Simulation summary

Crystal & Case & Functional & Rise of the S (at 9.2 fs) [Å] & Rise of the S (at 19.82 fs) [Å] & Rise of the S (at 33.22 fs) [Å] & Rise of the S (at 48.09 fs) [Å] & Rise of the S (at 71.66 fs) [Å] & Rise of the S (at 101.38 fs) [Å] \\
\hline
initially clean Cu(110) surface with S at a coverage of 1.4 × 10¹⁴ cm⁻² & recoil ejection of S from the surface, outermost S atom with 5 S-Cu bonds to the surface, 5.627 eV recoil along the outward surface normal, 0.72 nm² cell, 0 K, single trajectory & r²SCAN molecular dynamics & 0.52 & 1.06 & 1.58 & 2.02 & 2.54 & 3.01 \\